- Ag2HfMoF12 in Cmmm: DFT-LDA (remark: doubtful: the gap is so narrow that the bands may be crossed or inverted) theoretical smallest direct gap 0.066 eV
- Ba2ZrTiO6 in Fm-3m, +0.5% uniaxial strain along [001]: optB88-vdW (remark: doubtful: it includes the strain energy of another functional's geometry) energy difference ΔE with respect to the unstrained lattice -1.226 meV per atom
- Pd4S5F3 in Imm2, at 6 GPa: CHGNet 0.3.0 (machine-learned potential) cell volume per atom 16 Å3/atom
- Ti2CdPb in Pmmm, +1.5% biaxial strain in the (001) plane: DFT (PBE) (remark: without LO-TO splitting) maximum zone-center phonon frequency (no LO-TO splitting) 205 cm⁻¹
- ZrHfCN in R3m: PET-MAD-S 1.6 (machine-learned potential) formation energy per atom -1.6 eV/atom
- FeMnPtNi in Pmmm, +3% biaxial strain in the (001) plane, other dimensions held: MACE-MPA-0 (machine-learned potential) energy difference ΔE with respect to the unstrained lattice 25.58 meV per atom, ⟨σ_∥⟩ (tension positive) 9.778 GPa
- CdMnO2 in R-3m: SevenNet-l3i5 (machine-learned potential) (remark: without LO-TO splitting) maximum zone-center phonon frequency (no LO-TO splitting) 411 cm⁻¹
- ordered W0.5Mo0.5O3, sheet, +1.6% biaxial strain in its plane: HSE06 hybrid DFT (remark: doubtful) electron affinity (EA) 8.6 eV
- SnHgSTe in R3m: DFT (PBE) cell volume per atom 36 Å3/atom
- Ca2ZrSnO6 in P4/mmm, on the lattice of Sr2ZrSnO6: DFT (PBEsol) (remark: doubtful) directional harmonic mean hole mass ⟨1/m_h*⟩⁻¹ 1.417 m_0
- CuPt-ordered In0.5Ga0.5P in R3m: PW91 theoretical bandgap 0.5 eV [experimental value: band gap 1.85 eV (CuPt-ordered, 298 K, ordered alloy, smallest gap observed)]
- NiCu2 in Fm-3m: optB86b-vdW polycrystalline longitudinal sound velocity 4.201 km/s, aggregate shear-wave velocity V_S 0.999 km/s, Debye temperature (elastic) 142.9 K
- MoO3 (molybdenum trioxide), sheet, -1% uniaxial strain in its plane, at right angles to a shortest lattice vector: r2SCAN meta-GGA electron affinity (EA) 6.8 eV
- Pb2ZrGeO6 in Amm2: optB86b-vdW directional harmonic mean hole mass ⟨1/m_h*⟩⁻¹ 0.539 m_0
- GaAlNSb in R3m: rev-vdW-DF2 a 3.161 angstrom, lattice constant c 25.75 angstrom, crystallographic density D_x 5.198 g/cm3, average nearest-neighbor distance 2.121 angstrom
- InGa5Al2N8 in I-4m2, +1% biaxial strain in the (001) plane: GLLB-SC directional harmonic mean hole mass ⟨1/m_h*⟩⁻¹ 0.524 m_0
- monoclinic tungsten trioxide in P21/c, -2.4% biaxial strain in the (100) plane: MACE-MPA-0 (machine-learned potential) (remark: doubtful) energy difference ΔE with respect to the unstrained lattice 6.322 meV per atom, ⟨σ_∥⟩ (tension positive) -3.379 GPa
- ordered Sc0.5Al0.5N in P3m1: GW (G₀W₀@PBE) theoretical bandgap 4.3 eV
- SnC (tin carbide) in R3m, +0.75% biaxial strain in the (0001) plane: DFT (PBE) directional harmonic mean hole mass ⟨1/m_h*⟩⁻¹ 0.161 m_0, energy difference ΔE with respect to the unstrained lattice 1.717 meV per atom, ⟨σ_∥⟩ (tension positive) 2.216 GPa
- ordered In0.5Al0.5N in P3m1, +1% uniaxial strain along [0001]: DFT (PBE) mean transverse normal strain -0.250 %
- ZnGeN2 (zinc germanium nitride) in R3m, +0.8% biaxial strain in the (0001) plane: DFT (PBEsol) lowest optical phonon frequency at Γ (imaginary shown as negative) 121.4 cm⁻¹
- LuCo4P4 in P42/nmc: DFT (PBE) net spin moment 0.0 Bohr magnetons per atom
- KLaZrRuO6 in F-43m: MACE-MPA-0 (machine-learned potential) cell volume per atom 13 Å3/atom
- Pd3PtSe4S4 in P-1, +1.5% biaxial strain in the (001) plane: rSCAN theoretical bandgap 0.0 eV